Simulation summary

- zinc-blende ZnS (F-43m), Ta on Zn's site: DD-RSH-CAM distance from the Ta atom to its nearest neighbour, S (charge 0) 2.36 Å, displacement of the Ta atom from the lattice site (charge 0) 0.38 Å
- cubic Zn4SeS3 (P-43m, cubic), Ta substitutional on Zn, ordered phase of the alloy: r2SCAN distance from the Ta atom to its nearest neighbour, S (charge +1) 2.43 Å, displacement of the Ta atom from the lattice site (charge +1) 0.02 Å, distance from the Ta atom to its nearest neighbour, S (charge 0) 2.36 Å, displacement of the Ta atom from the lattice site (charge 0) 0.38 Å, distance from the Ta atom to its nearest neighbour, S (charge -1) 2.46 Å, displacement of the Ta atom from the lattice site (charge -1) 0.36 Å